[r²SCAN+rVV10] amorphous SiO2 with 4.1 OH per nm², reaction O-H* + O-In(OH)2* → (O)2In(OH)* + H2O (condensation; following O-H* + InMe3 → O-InMe2* + CH4 and then O-InMe2* + H2O → O-InMe(OH)* + CH4 and then O-InMe(OH)* + H2O → O-In(OH)2* + CH4; the grafted In is bonded to one O and one OH of the surface), 1.45 nm² cell (remark: one patch of a glass that a learned potential made): highest occupied level of the slab relative to the vacuum level after the reaction and removal of any gaseous product = -7.85 eV, post-reaction slab LUMO (vs. vacuum, any volatile product removed) = -3.33 eV, change in slab dipole per cell along the outward normal from before to after the step, once any volatile product has left = 0.04 e Å
[r²SCAN+rVV10] AlN (0001) surface, H-covered, neutral As atom on N's site, H on three top atoms in four, 1.00 nm² cell (remark: includes a rearrangement of the surface; its k-points omit Γ, so the gap may be too wide): E_HOMO − E_vac of the slab with As in the second atomic layer = -7.60 eV, lowest unoccupied level of the slab with arsenic in the second atomic layer, relative to vacuum = -4.58 eV, highest occupied level of the slab (with As in the fourth atomic layer, relative to vacuum) = -8.00 eV, lowest unoccupied level of the slab (with As in the fourth atomic layer, relative to vacuum) = -4.37 eV
[r²SCAN+rVV10] clean AlN(11-20) surface, reaction Si2H6(g) → SiH3* + SiH3* (dissociative adsorption; SiH3 goes to the N atom and SiH3 to the Al atom) at two bonded surface atoms (bare Al and bare N), 1.07 nm² cell (remark: its k-points omit Γ, so the gap may be too wide): E_HOMO (slab, vs. vacuum, before reaction) = -6.06 eV, lowest unoccupied eigenvalue of the slab prior to the step (E_vac = 0) = -2.03 eV
[r²SCAN+rVV10] non-crystalline InGaZnO4 bearing 6.9 surface OH groups per nm², reaction OH* + NH3 → NH2* + H2O (surface group's replacement), 1.16 nm² cell (remark: one patch of a glass that a learned potential made): E_HOMO (slab, vs. vacuum, before reaction) = -5.86 eV, lowest unoccupied eigenvalue of the slab prior to the step (E_vac = 0) = -3.99 eV, highest occupied level of the slab relative to the vacuum level after the reaction and removal of any gaseous product = -5.57 eV, post-reaction slab LUMO (vs. vacuum, any volatile product removed) = -3.70 eV